Calculations on Cu at the Σ3 symmetric tilt boundary with (111) boundary plane and [11̄0] tilt axis in fcc Rh (one impurity atom per 0.75 nm²) with GGA-PBEsol (remark: the same calculation in r2SCAN missed its lab check) yield an impurity segregation energy from substitutional solution in bulk rhodium, energetically most favourable site (negative if bound) of -0.11 eV.